First-principles data

## vacuum-separated ZrO2 (111) slab containing 2 cation planes and constructed from the non-centrosymmetric orthorhombic structure (space group Pca2_1), polar along c, 4 O removed from each face per 46 Å² cell and 2 F added per O removed, polarity labels refer to the as-cut slab
r²SCAN+rVV10 results
remark: not checked against measurements; the film left that phase as it relaxed, and what it became depends on the search; the phase may yet survive in DFT
change from the bulk in the spacing between cation layers 1 and 2 (counted from the polarization's positive face): 10.9 %